First-principles data

Q: What does CCSD(T)//ωB97X-D3(BJ) give for the gas-phase DEA reaction e⁻ + LaF → La⁻ + F (remark: not checked against measurements; an atom's spin-orbit lowering may be too small)?
A: The thermodynamic energy threshold E_thr at 0 K is 6.22 eV.

Task: estimate the CCSD(T)//ωB97X-D3(BJ) result for dissociative ionization of gaseous Ir(CO)(PH3) by electron impact to give Ir(PH3) + CO⁺ + 2 e⁻ (remark: not checked against measurements).
Answer: thermodynamic energy threshold E_thr at 0 K 16.29 eV

Task: estimate the B2GP-PLYP-D3(BJ)//ωB97X-D3(BJ) result for the reaction HNCO(g) + e⁻ → NCO⁺(g) + H(g) + 2e⁻ (parent molecule: isocyanic acid) (remark: this method's mean absolute error is over its lab check's limit).
Answer: thermodynamic energy threshold E_thr at 0 K 16.44 eV

Q: What does ωB97M-V//ωB97X-D3(BJ) give for the electron-induced ion-pair dissociation of gaseous IrCl(CO) into CO⁺ and IrCl⁻ (remark: not checked against measurements; a ground state's spin is unsure)?
A: The thermodynamic energy threshold E_thr at 0 K is 14.84 eV.

Task: estimate the B2GP-PLYP-D3(BJ)//ωB97X-D3(BJ) result for the gas-phase dissociative electron attachment e⁻ + SnClI3 → SnI3 + Cl⁻ (remark: not checked against measurements).
Answer: thermodynamic energy threshold E_thr at 0 K -0.19 eV

Q: What does ωB97M-V//ωB97X-D3(BJ) give for the gas-phase dissociative ionization e⁻ + GeMe2F2 → GeMeF2⁺ + CH3 + 2 e⁻ (remark: not checked against measurements)?
A: The thermodynamic energy threshold E_thr at 0 K is 11.74 eV.

Q: What does PBE0-D3(BJ)//ωB97X-D3(BJ) give for the gas-phase ion-pair formation e⁻ + AuF → Au⁺ + F⁻ + e⁻ (remark: not checked against measurements)?
A: The thermodynamic energy threshold E_thr at 0 K is 8.95 eV.

Task: estimate the B2GP-PLYP-D3(BJ)//ωB97X-D3(BJ) result for the gas-phase dissociative ionization e⁻ + Ir(Me-amd)2 → Ir(Me-amd)⁺ + Me-amd + 2 e⁻ (Me-amd: N,N'-dimethylacetamidinato) (remark: not checked against measurements).
Answer: thermodynamic energy threshold E_thr at 0 K 11.21 eV

Q: What does ωB97M-V//ωB97X-D3(BJ) give for the gas-phase dissociative ionization e⁻ + GaCl3(NMe3) → GaCl2(NMe3) + Cl⁺ + 2 e⁻ (remark: not checked against measurements)?
A: The thermodynamic energy threshold E_thr at 0 K is 17.55 eV.

Q: What does ωB97M-V//ωB97X-D3(BJ) give for the gas-phase dissociative ionization e⁻ + Sn(nBu)Cl3 → SnCl3 + nBu⁺ (rearranged) + 2 e⁻ (remark: not checked against measurements)?
A: The thermodynamic energy threshold E_thr at 0 K is 9.81 eV.

Task: estimate the PBE0-D3(BJ)//ωB97X-D3(BJ) result for the formation of InF3⁻ and neutral InF3 by DEA to gaseous [InF3]2 (remark: not checked against measurements).
Answer: thermodynamic energy threshold E_thr at 0 K -0.53 eV

Q: What does B2GP-PLYP-D3(BJ)//ωB97X-D3(BJ) give for the gas-phase dissociative electron attachment e⁻ + AlMe2(NH2) → AlMe(NH2) + CH3⁻ (remark: not checked against measurements)?
A: The thermodynamic energy threshold E_thr at 0 K is 3.55 eV.

Task: estimate the PBE0-D3(BJ)//ωB97X-D3(BJ) result for the gas-phase dissociative ionization e⁻ + Re(OH)3 → Re(OH)2 + OH⁺ + 2 e⁻ (remark: not checked against measurements; includes a large, rough spin-orbit shift; a ground state's spin is unsure).
Answer: thermodynamic energy threshold E_thr at 0 K 17.06 eV

Q: What does PBE0-D3(BJ)//ωB97X-D3(BJ) give for the gas-phase ion-pair formation e⁻ + HfCp2Me2 → HfCp2Me⁺ + CH3⁻ + e⁻ (remark: not checked against measurements)?
A: The thermodynamic energy threshold E_thr at 0 K is 8.46 eV.

Q: What does ωB97M-V//ωB97X-D3(BJ) give for the gas-phase dissociative electron attachment e⁻ + Cu(hfac)(vtms) → Cu(hfac)⁻ + SiMe3(vinyl) (hfac: hexafluoroacetylacetonato, vtms: vinyltrimethylsilane) (remark: not checked against measurements)?
A: The thermodynamic energy threshold E_thr at 0 K is 0.26 eV.

Q: What does ωB97M-V//ωB97X-D3(BJ) give for the gas-phase EI fragmentation pathway MoCl(CO)3 + e⁻ → Mo(CO)3 + Cl⁺ + 2e⁻ (remark: not checked against measurements)?
A: The thermodynamic energy threshold E_thr at 0 K is 16.76 eV.

Task: estimate the PBE0-D3(BJ)//ωB97X-D3(BJ) result for the gas-phase dissociative electron attachment e⁻ + GeMeBr2 → GeBr2 + CH3⁻ (remark: not checked against measurements).
Answer: thermodynamic energy threshold E_thr at 0 K 1.43 eV

Task: estimate the PBE0-D3(BJ)//ωB97X-D3(BJ) result for the gas-phase dissociative ionization e⁻ + SiH3(SMe) → SiH2(SMe)⁺ + H + 2 e⁻ (remark: not checked against measurements).
Answer: thermodynamic energy threshold E_thr at 0 K 10.63 eV

Q: What does PBE0-D3(BJ)//ωB97X-D3(BJ) give for the gas-phase dissociative electron attachment e⁻ + Pt(cod) → Pt⁻ + cod (cod: 1,5-cyclooctadiene) (remark: not checked against measurements)?
A: The thermodynamic energy threshold E_thr at 0 K is 0.62 eV.

Task: estimate the B2GP-PLYP-D3(BJ)//ωB97X-D3(BJ) result for electron-impact ion-pair formation from gas-phase LuBr2 giving LuBr⁺ and Br⁻ (remark: not checked against measurements).
Answer: thermodynamic energy threshold E_thr at 0 K 7.50 eV

Q: What does B2GP-PLYP-D3(BJ)//ωB97X-D3(BJ) give for electron ionization of gaseous CoH with loss of a neutral hydrogen atom to leave Co⁺ + 2e⁻ (remark: not checked against measurements; the double hybrid and the other functionals disagree; spin-contaminated; an electronic state is unsure)?
A: The thermodynamic energy threshold E_thr at 0 K is 9.26 eV.

Q: What does B2GP-PLYP-D3(BJ)//ωB97X-D3(BJ) give for dissociative electron attachment to gas-phase LuCl yielding Cl⁻ and Lu (remark: not checked against measurements; includes a large, rough spin-orbit shift; an atom's spin-orbit lowering may be too small)?
A: The thermodynamic energy threshold E_thr at 0 K is 2.21 eV.

Task: estimate the PBE0-D3(BJ)//ωB97X-D3(BJ) result for dissociative electron attachment to gas-phase H2NCH2CH2NH2 forming NH2⁻ and NH2CH2CH2 (parent molecule: ethylenediamine) (remark: not checked against measurements).
Answer: thermodynamic energy threshold E_thr at 0 K 3.01 eV

Q: What does B2GP-PLYP-D3(BJ)//ωB97X-D3(BJ) give for the gas-phase ion-pair formation e⁻ + MgH(OEt) → MgH⁺ + OEt⁻ + e⁻ (remark: not checked against measurements)?
A: The thermodynamic energy threshold E_thr at 0 K is 9.53 eV.